DFT results

Ni2Te3Se (P63mc) was studied in r2SCAN+rVV10, where its net magnetic moment μ equals 0.00 μ_B/atom. Ni2Zn14Si17P31 (P2, no. 3) was studied in r2SCANh, where its net magnetic moment μ equals 0.02 μ_B/atom. Within r2SCAN+U, Mg4W3O12(O2) (C2/c, no. 15) is found to have a net magnetic moment μ of 0.00 μ_B/atom. Within r2SCAN+rVV10, Sr6WO6F6 (R-3, no. 148) is found to have a net magnetic moment μ of 0.00 μ_B/atom. ZnGeSe3 (P2221, no. 17) was studied in r2SCAN, where its net magnetic moment μ equals 0.00 μ_B/atom. LaGaTeO6 (P-31c, no. 163) was studied in r2SCAN, where its net magnetic moment μ equals 0.00 μ_B/atom. Ti2RuCu (P4/mmm, no. 123) was studied in r2SCAN, where its net magnetic moment μ equals 0.00 μ_B/atom. Within PBEsol, Mg26O25 (Pmmm, no. 47) is found to have a net magnetic moment μ of 0.00 μ_B/atom.